First-principles data

zinc-blende SiGe, iron substituting for silicon (Fe_Si), an ordered alloy, charge -2, spin 2, about Td symmetry, nucleus: Ge with 3 Si at 2.38 to 2.39 Å and 1 Fe at 2.43 Å, 2.43 Å from the atom with the most spin, mean of 4 alike by PBEsol on HSE06 geometries (remark: a mean over unlike nuclei or directions; the isotropic part lacks core polarization) => isotropic ⁷³Ge hyperfine constant -2.58 MHz, anisotropic ⁷³Ge hyperfine coupling constant b (A∥ = a + 2b) -0.78 MHz
diamond-cubic Ge (Fd-3m), Sn on Ge's site next to interstitial H, at the measured lattice, charge 0, spin 1/2, about C3v symmetry, nucleus: Ge with 4 Ge at 2.44 to 2.45 Å and 1 H at 2.77 Å, 3.97 Å from the atom with the most spin, mean of 3 alike by PBEsol on HSE06 geometries (remark: this charge is never the stable one; not a gapped ground state in this method; sensitive to the k-mesh; the isotropic part lacks core polarization) => isotropic ⁷³Ge hyperfine constant -8.94 MHz, anisotropic ⁷³Ge hyperfine coupling constant b (A∥ = a + 2b) -0.78 MHz
cubic Y2O3, germanium–oxygen defect pair (Ge_Y–O_i), charge +2, spin 1/2, on the Y site with 6 O at a mean 2.28 Å, about C1 symmetry, nucleus: Ge with 5 O at 1.80 to 1.97 Å, part of the defect, 3.09 Å from the atom with the most spin by HSE06 (remark: the isotropic part lacks core polarization) => isotropic ⁷³Ge hyperfine constant 1.17 MHz, anisotropic ⁷³Ge hyperfine coupling constant b (A∥ = a + 2b) -0.06 MHz
tetragonal GeO2, iridium substituting for germanium (Ir_Ge), charge +1, spin 1, about D2h symmetry, nucleus: Ge with 6 O at 1.87 to 1.95 Å, 3.47 Å from the atom with the most spin, mean of 4 alike by DD-PBE0 on HSE06 geometries (remark: the isotropic part lacks core polarization) => isotropic ⁷³Ge hyperfine constant 0.92 MHz, anisotropic ⁷³Ge hyperfine coupling constant b (A∥ = a + 2b) -0.03 MHz
wurtzite AlN (P63mc), Ge on Al's site next to Si on Al's site, charge +1, spin 1/2, about Cs symmetry, nucleus: Ge with 4 N at 1.93 to 2.24 Å, part of the defect and with the most spin by PBEsol on HSE06 geometries (remark: this charge is never the stable one; the isotropic part lacks core polarization) => isotropic ⁷³Ge hyperfine constant -654 MHz, anisotropic ⁷³Ge hyperfine coupling constant b (A∥ = a + 2b) -6.89 MHz
β-Ga2O3, germanium–titanium defect pair (Ge_Ga–Ti_Ga), charge +1, spin 1/2, on the Ga site with 4 O at a mean 1.84 Å and the Ga site with 6 O at a mean 2.00 Å, about C1 symmetry, nucleus: Ge with 4 O at 1.75 to 1.77 Å, part of the defect, 3.34 Å from the atom with the most spin by r2SCAN on HSE06 geometries (remark: rough, as it's sensitive to the k-mesh; the isotropic part lacks core polarization) => isotropic ⁷³Ge hyperfine constant -15.4 MHz, anisotropic ⁷³Ge hyperfine coupling constant b (A∥ = a + 2b) -0.27 MHz
monoclinic ZrO2 (P21/c), Ge on Zr's site next to N on O's site, charge 0, spin 1/2, on the O site with 3 Zr at a mean 2.09 Å, about C1 symmetry, nucleus: Ge with 5 O at 1.86 to 2.07 Å and 1 N at 1.93 Å, part of the defect, 1.93 Å from the atom with the most spin by DD-PBE0 on HSE06 geometries (remark: this charge is never the stable one; the isotropic part lacks core polarization) => isotropic ⁷³Ge hyperfine constant 23.4 MHz, anisotropic ⁷³Ge hyperfine coupling constant b (A∥ = a + 2b) 0.46 MHz
low quartz (SiO2), germanium–copper defect pair (Ge_Si–Cu_i), charge 0, spin 1/2, about C1 symmetry, nucleus: Ge with 4 O at 1.76 to 2.09 Å and 1 Cu at 2.33 Å, part of the defect, 2.33 Å from the atom with the most spin by r2SCAN on HSE06 geometries (remark: this charge is never the stable one; the isotropic part lacks core polarization) => isotropic ⁷³Ge hyperfine constant -403 MHz, anisotropic ⁷³Ge hyperfine coupling constant b (A∥ = a + 2b) -9.31 MHz